According to ωB97X-D3(BJ), gaseous CoCp(thf) (name: (cyclopentadienyl)(tetrahydrofuran)cobalt) has a center-to-ligand d_min(Co–C) of 2.112 Å, a longest center-to-ligand Co–C distance of 2.173 Å, a d(Co–O) of 2.017 Å and a Cnt–Co–O angle (Cnt = cyclopentadienyl centroid) of 154 degrees. According to ωB97X-D3(BJ), gaseous CoCp(CO)(NMe3) (name: carbonyl(cyclopentadienyl)(trimethylamine)cobalt) (remark: a ground state's spin is unsure) has a center-to-ligand d_min(Co–C) of 1.816 Å, a longest center-to-ligand Co–C distance of 2.277 Å, a d(Co–N) of 2.230 Å, a θ(C-Co-Cp) of 127 degrees, an angle C-Co-N of 101 degrees and a Cnt–Co–N angle (Cnt = cyclopentadienyl centroid) of 130 degrees. At the ωB97X-D3(BJ) level, gaseous CoH(cod)⁺ (doublet, rearranged, cation of: (1,5-cyclooctadiene)hydridocobalt) (remark: a ground state's spin is unsure) shows a distance between the closest pair of cobalt and carbon atoms of 1.940 Å.